{"formula": "ordered Si0.875Ge0.125", "sg": "P-43m, no. 215", "xc": "PBE", "highest Γ-point phonon frequency of the simulation cell [cm^-1]": 494.9}
{"formula": "ordered PtSe0.25S1.75", "sg": "P3m1, no. 156", "case": "nanosheet, number of layers: 1", "xc": "PBE+D3(BJ)", "E_form [eV atom⁻¹]": -0.32}
{"formula": "NbSi3C4", "sg": "P3m1", "case": "neutral Si vacancy (site 1 of 3), 32-atom cell, from the pure elements", "xc": "MACE-MPA-0 (machine-learned potential)", "E_form [eV]": 6.52}
{"formula": "ordered CdS0.75Se0.25", "sg": "P3m1, no. 156", "xc": "PBE", "average volume per atom [A^3/atom]": 26.9}
{"formula": "Bi2Y2Se3Te3", "sg": "Cm, no. 8", "case": "nanosheet, number of layers: 1", "xc": "MACE-MPA-0+D3(BJ) (machine-learned potential)", "cleaving energy [J/m^2]": 0.44}
{"formula": "ordered Ge0.75Si0.25", "sg": "P3m1, no. 156", "xc": "HSE06", "calculated lowest direct band-gap energy E_dir [eV]": 0.543}
{"formula": "NbHfCN", "sg": "P4/mmm, no. 123", "case": "(110) surface, 4.5 Å thin film", "xc": "PBE", "WF [eV]": 2.88}
{"formula": "SrCu2Sb2", "sg": "P4/nmm", "case": "(100) surface, 11.3 Å film", "xc": "PBEsol", "WF [eV]": 3.94}
{"formula": "CoNiGeSi", "sg": "Pmn21", "case": "(010) surface, 15.8 Å film", "xc": "PBE", "WF [eV]": 4.69}
{"formula": "ordered Cs0.5Rb0.5Br", "sg": "P4/mmm, no. 123", "xc": "PBE+D3(BJ)", "average volume per atom [A^3/atom]": 37.2}
{"formula": "IrCoGeSi", "sg": "P21", "case": "(100) surface, 9.3 Å film", "xc": "revPBE", "remark": "doubtful: it includes the strain energy of another functional's geometry", "specific surface energy [J/m^2]": 1.36}
{"formula": "Zn4CaSrP4", "sg": "C2/m, no. 12", "case": "(010) surface, 8.0 Å thin film", "xc": "r²SCAN", "average nearest-neighbor distance [Å]": 2.486, "film thickness measured between the outermost atomic centers [Å]": 6.267, "shortest interatomic distance [Å]": 2.332}
{"formula": "AgTi2", "sg": "I4/mmm, no. 139", "xc": "PBE", "lattice constant a [Å]": 2.943, "unit-cell parameter c [Å]": 12.04, "mass density [g cm⁻³]": 6.486, "average nearest-neighbor distance [Å]": 2.844, "shortest interatomic distance [Å]": 2.796, "lab value": "a = 2.96, c = 11.85 Å (MoSi2 type (C11b), converted to the accepted unit cell)"}
{"formula": "ordered Cd0.5Hg0.5Cl2", "sg": "C2/m, no. 12", "case": "nanosheet, number of layers: 1", "xc": "PBE+D3", "E_vac − E_VBM [eV]": 7.68}
{"formula": "SnTiPbSrO6", "sg": "R3m, no. 160", "xc": "PBE", "effective mass of electrons [m₀]": 0.83}
{"formula": "CsBiF6", "sg": "R-3", "case": "(11-20) surface, 4.0 Å film", "xc": "PBE", "E_vac − E_VBM [eV]": 9.41}